Simulation summary

Calculations on Al(N(CH3)2)2(CH3) adsorbed on Al-terminated Al3Ti(110) with optB88-vdW//rev-vdW-DF2 (remark: the same calculation in rev-vdW-DF2 missed its lab check) yield a ΔE_ads (negative for stable adsorption) of -2.64 eV and an E_f (vs. Al(s), CH4(g), NH3(g), H2(g)) of 0.98 eV.
Calculations on O adatom on amorphous Ta2O5 with 4.7 OH/nm² (at an adsorbate coverage of 0.79 per square nanometre) with HSE06-D3//r2SCAN+rVV10 (remark: not checked against measurements; one small patch, and a learned potential made the glass; the surface is metastable, as it has a lower form; a bond of the surface opens) yield a binding energy to the surface (negative if bound) of -2.00 eV and an adsorption energy using one-half the total energy of free O2 as the zero of 0.72 eV.
Calculations on MoCp2Cl2 adsorbed on Mo(110) with optB88-vdW//rev-vdW-DF2 (remark: the same calculation in rev-vdW-DF2 missed its lab check; some starts fell apart, so it may be short-lived) yield a ΔE_ads (negative for stable adsorption) of -3.09 eV and an E_f (vs. Mo(s), CH4(g), HCl(g), H2(g)) of 7.53 eV.
With r2SCAN+rVV10//rev-vdW-DF2, we obtain for SiCl2 adsorbed on Si-terminated C49-TiSi2(021) (axes a < c < b) (remark: the same calculation in rev-vdW-DF2 missed its lab check) a ΔE_ads (negative for stable adsorption) of -2.53 eV and a ΔE_form with HCl, SiH4 and H2 gases as the energy reference of -2.44 eV.
Calculations on Ru(acac)3(ads) on Ru(0001) (acac: acetylacetonate) with RPBE//rev-vdW-DF2 (remark: the same calculation in rev-vdW-DF2 missed its lab check; an adsorbed state has a lower form, perhaps behind a barrier) yield a ΔE_ads (negative for stable adsorption) of 1.05 eV and an E_f (vs. Ru(s), CH4(g), H2O(g), H2(g)) of 21.02 eV.
Calculations on BF3 adsorbed on bare rutile TiO2(110) (coverage 0.87 per nm², intact) with RPBE-D3//r2SCAN+rVV10 (remark: not checked against measurements; depends on the slab's thickness; at best metastable, as a reacted form is lower in r2SCAN+rVV10) yield a binding energy to the surface (negative if bound) of -0.42 eV.
With r2SCAN+rVV10, we obtain for EtOH adsorbed on Si0.5Ge0.5(100)-(2×1), with one Cl on each dimer atom (undissociated, 0.82 molecules/nm²) (remark: not checked against measurements; one random arrangement of the alloy) a binding energy to the surface (negative if bound) of -0.38 eV.
With r2SCAN+rVV10, we obtain for C2H4 adsorbed on the clean Rh(111) surface (undissociated, 1.01 molecules/nm²) (remark: this method missed its lab check) a binding energy to the surface (negative if bound) of -1.49 eV.
Calculations on H2S on a fluorinated bixbyite In2O3(111) slab with 3.4 F in bridging sites per nm² (undissociated, 0.56 molecules/nm²) with RPA+rSE@PBEsol//r2SCAN+rVV10 (remark: not checked against measurements; at best metastable, as a reacted form is lower in r2SCAN+rVV10) yield a binding energy to the surface (negative if bound) of -0.76 eV.
With RPBE//rev-vdW-DF2, we obtain for Hacac(ads) on Ir(111) (Hacac: acetylacetone (enol)) (remark: the same calculation in rev-vdW-DF2 missed its lab check) a ΔE_ads (negative for stable adsorption) of 0.29 eV and a ΔE_form with CH4, H2O and H2 gases as the energy reference of 6.40 eV.
Calculations on HI on α-cristobalite SiO2(101) with 4.9 single silanols per nm² (undissociated, 0.61 molecules/nm²) with HSE06-D3//r2SCAN+rVV10 (remark: the same calculation in r2SCAN+rVV10 missed its lab check) yield a binding energy to the surface (negative if bound) of -0.42 eV.
Calculations on BuPO3H2 adsorbed on Si(100)-(2×1), with one Cl on each dimer atom (undissociated, 0.42 molecules/nm²) with ωB97M-V//r2SCAN+rVV10 (remark: not checked against measurements; at best metastable, as a reacted form is lower in r2SCAN+rVV10; a bond of the surface opens) yield a binding energy to the surface (negative if bound) of -0.98 eV.
Calculations on Si2H6 on the Ge(100)-(2×1):H surface, one H on every dimer atom (undissociated, 0.78 molecules/nm²) with rev-vdW-DF2//r2SCAN+rVV10 (remark: not checked against measurements) yield a binding energy to the surface (negative if bound) of -0.35 eV.
With RPBE-D3//r2SCAN+rVV10, we obtain for NH adsorbed on OH-terminated amorphous Al2O3 (7.2 OH nm⁻²) (undissociated, 0.90 molecules/nm²) (remark: not checked against measurements; one small patch, and a learned potential made the glass; the surface is metastable, as it has a lower form; at best metastable, as a reacted form is lower in r2SCAN+rVV10; a bond of the surface opens) a binding energy to the surface (negative if bound) of -1.42 eV.
Calculations on AlHMe2 adsorbed on TiN(111), with a full layer of NH in the places of the next N (undissociated, 1.08 molecules/nm²) with rev-vdW-DF2 (remark: not checked against measurements; an idealized termination; counts from the monomer, though the vapour can be largely dimers; at best metastable, as a reacted form is lower in r2SCAN+rVV10) yield a binding energy to the surface (negative if bound) of -1.00 eV.
With ωB97M-V//r2SCAN+rVV10, we obtain for ZnEt2 adsorbed on hydroxylated monoclinic HfO2(001), with 7.6 bridging OH per nm² (undissociated, 0.95 molecules/nm²) (remark: not checked against measurements) a binding energy to the surface (negative if bound) of -1.22 eV.
Calculations on CH3NH2/NiAl(110) with mixed Al/Ni termination with r2SCAN+rVV10//rev-vdW-DF2 (remark: the same calculation in rev-vdW-DF2 missed its lab check) yield a ΔE_ads (negative for stable adsorption) of -1.19 eV and a ΔE_form with CH4, NH3 and H2 gases as the energy reference of -0.04 eV.
With rev-vdW-DF2//r2SCAN+rVV10, we obtain for GeH4 adsorbed on a free sheet of graphene (coverage 0.77 per nm², intact) (remark: not checked against measurements) a binding energy to the surface (negative if bound) of -0.21 eV.
Calculations on SiFI3 adsorbed on the Si-terminated NiSi2(111) surface with r2SCAN+rVV10//rev-vdW-DF2 (remark: the same calculation in rev-vdW-DF2 missed its lab check) yield a ΔE_ads (negative for stable adsorption) of -0.67 eV and a ΔE_form (ref. HF(g), SiH4(g), HI(g), H2(g)) of -4.00 eV.
Calculations on diethylzinc (DEZ) adsorbed on a bare W(110) slab (undissociated, 0.88 molecules/nm²) with rev-vdW-DF2 (remark: the same calculation in r2SCAN+rVV10 missed its lab check; at best metastable, as a reacted form is lower in r2SCAN+rVV10) yield a binding energy to the surface (negative if bound) of -1.81 eV.
Calculations on AlCl2I adsorbate on Al-terminated γ-TiAl (110) with rev-vdW-DF2 (remark: this method missed its lab check; some starts fell apart, so it may be short-lived) yield a ΔE_ads (negative for stable adsorption) of -2.12 eV and an E_f (vs. Al(s), HCl(g), HI(g), H2(g)) of -5.01 eV.
Calculations on Al(CH3CH(CH2)CH3)2(Me-amd) adsorbed on Al/Co-terminated CoAl(110) (Me-amd: N,N'-dimethylacetamidinate) with RPBE//rev-vdW-DF2 (remark: the same calculation in rev-vdW-DF2 missed its lab check; the program warned about an electronic state) yield a ΔE_ads (negative for stable adsorption) of 0.60 eV and an E_f (vs. Al(s), CH4(g), NH3(g), H2(g)) of 11.43 eV.
With ωB97M-V//r2SCAN+rVV10, we obtain for Hf(NMe2)4 adsorbed on fluorinated β-Ga2O3(010), with 2.9 terminal F and 8.7 bridging F per nm² (coverage 0.73 per nm², intact) (remark: not checked against measurements; the surface is metastable, as it has a lower form; a bond of the surface opens) a binding energy to the surface (negative if bound) of -4.07 eV.
With rev-vdW-DF2//r2SCAN+rVV10, we obtain for HF on Cl- and NH-terminated β-Si3N4(0001) (6.0 and 6.0 per nm², respectively) (undissociated, 0.67 molecules/nm²) (remark: not checked against measurements; at best metastable, as a reacted form is lower in r2SCAN+rVV10) a binding energy to the surface (negative if bound) of -0.16 eV.